Simulation summary

Formula  System  Method  Remark  Result
gallium arsenide (GaAs)  substitutional copper on the gallium site (Cu_Ga), charge -2, no free-carrier scattering, 1e20 defects/cm³  PBEsol (partly with r2SCAN force constants) + T-matrix and Boltzmann transport  the same calculation in r2SCAN missed its lab check on dopants that give free carriers; the defect's scattering is probably a little low; the change in the bonds probably reaches beyond the atoms calculated  lattice thermal conductivity κ_L at 300 K including only the force-constant perturbation of the defect 29.7 W m⁻¹ K⁻¹
the aqueous cleavage of the Y-O bond of Y(OH)2(H2O)-OY(OH)2(H2O) (a cluster model of Y2O3) by HF with H3O⁺  3 further explicit waters, etchant at 1 mol/L, its parts already together, a path on which the metal first binds the new group  ωB97M-V/C-PCM//B3LYP-D4  this method missed its lab check; includes the metal's uptake of water; the metal may hold too few waters; forms with a further bridge, which can be much lower, were left out  Gibbs free energy of association of the separated reactants into the reactant complex at 25 °C -218.5 kJ/mol; activation free energy from the separated reactants to the first transition state (Y–F bond formation) at 25 °C -203.0 kJ/mol; ΔG of the first intermediate (bond unbroken, new non-aqua ligand on the metal) vs. separated reactants at 25 °C -240.5 kJ/mol; G(TS2, 2 H transfers) − G(separated reactants) at 25 °C -193.8 kJ/mol; ΔG(IM2) relative to isolated reactants (bond unbroken, new metal-bound group other than H₂O, T = 25 °C) -195.8 kJ/mol; relative Gibbs energy of the post-reaction complex (25 °C, separated reactants as zero) -172.5 kJ/mol
gaseous SnH2⁺  doublet, in loosely held pieces, cation of: tin dihydride  ωB97X-D3(BJ)  -  net Hirshfeld charge on the Sn atom 0.86 e; Hirshfeld (stockholder) charge of each H atom 0.07 e; spin population (Hirshfeld) of the tin atom 0.97; integrated spin density on each H atom (Hirshfeld partitioning) 0.02
Mn segregated at the Σ3 (112)[1-10] symmetric tilt grain boundary in fcc Cu  one solute atom per 0.63 nm²  PBEsol  only its sign in r2SCAN was checked against measurements  Rice-Wang strengthening energy per solute atom (positive = strengthening, negative = embrittling), solute in its most stable site on either fracture surface 0.15 eV
splitting of a free CoO(OH) molecule into neutral Co(OH) and O fragments  -  PBE0-D3(BJ)//ωB97X-D3(BJ)  not checked against measurements  bond dissociation energy at 0 K 4.37 eV
Ru(0001) with a quarter monolayer of atomic oxygen adsorbed at hcp hollows in a (2×2) arrangement  surface O atom (bonded to 3 Ru, and to Ti of the adsorbate; 0.4 Å above the adsorbate-free surface's top heavy atom; one of 2 alike) beside reacted TiCl4 (split into Cl3Ti (on O and Ru) and Cl (on Ru)), coverage 0.99 per nm²  RPBE ΔSCF on r2SCAN+rVV10 geometries  its lab check passed, but had no case like this; other products may be lower  Fermi-referenced O 1s XPS binding energy calibrated to a single measured peak 530.25 eV
Hf0.5Zr0.5O2:(In,Ta) in the polar Pca2₁ phase, on 3.12% and 3.12% of cation sites respectively  stress-free, one quasi-random Hf15Zr15InTaO64 cell, uniform polarization reversal through the tetragonal structure  PBEsol  not checked against measurements  ferroelectric switching energy barrier 58.4 meV per formula unit; energy of the polarization-reversed state with respect to the starting state, for a fixed dopant arrangement -0.3 meV per formula unit; ferroelectric polarization P_s along c, half of the total reversal 2P_s 54.2 μC cm⁻²
TiF4(ads) + AlH3(ads) → AlH3F(ads) + TiF3(ads) on Al-terminated γ-TiAl(110)  -  harmonic transition-state theory on r2SCAN+rVV10//rev-vdW-DF2  the same calculation in rev-vdW-DF2 missed its lab check on barriers; a bond is so stretched that an adsorbate may be little more than its pieces; the energy of spin polarization is rev-vdW-DF2's; the slab's lower magnetic state isn't used  log10(k_rev/s⁻¹) at 300 °C, per site at unit coverages 9.5
bare Ru(0001) as against amorphous HfO2 with 6.7 × 10¹⁴ OH/cm²  initial uptake of tetrakis(tert-butoxo)hafnium after the inhibitor butylphosphonic acid (100 Pa; a layer with a one-molecule gap in each cell wherever it stays), precursor at 10 Pa  transition-state theory on r2SCAN+rVV10 (no better than guessing on published processes)  this method missed its lab check on sticking probabilities; first steps on ideal surfaces, not a film's selectivity; one patch of a glass that a learned potential made; this approach missed its lab check on selectivity; uptake on HfO2 is rough; uptake on Ru(0001) may be too low  lg of the substrate-to-substrate uptake rate ratio, Ru(0001) divided by HfO2, T = 150 °C -38.3; lg of the substrate-to-substrate uptake rate ratio, Ru(0001) divided by HfO2, T = 250 °C -30.9
gaseous Si(CH2SiMe3)F3  name: trifluoro(trimethylsilylmethyl)silane  ωB97M-V//ωB97X-D3(BJ)  -  contribution of carbon 2p atomic orbitals to the molecular orbital that loses an electron on vertical ionization 68 %; contribution of silicon 3p atomic orbitals to the molecular orbital that loses an electron on vertical ionization 15 %; contribution of hydrogen 1s atomic orbitals to the molecular orbital that loses an electron on vertical ionization 10 %; √⟨r²⟩ of the orbital emptied upon vertical ionization 1.9 angstrom
tetragonal rutile SnO2  oxygen vacancy defect (Vac_O), charge 0, atom: Sn with 5 O at 2.06 to 2.07 Å, 2.0 Å from the defect  r2SCAN ΔSCF  such values missed their lab check, which had only other elements  initial-state term of ΔE_B(Sn 3d) (defective minus perfect crystal) 0.33 eV
H/GaN(0001)  reaction H(g) + H* → H2(g) (abstraction by a radical) at a surface Ga atom, H on three top atoms in four, 1.05 nm² cell  ωB97M-V//r2SCAN+rVV10  r2SCAN+rVV10 missed its lab check on barriers; no saddle was found  overall reaction barrier, maximum energy rise from any state to a subsequent state, including product desorption 0.26 eV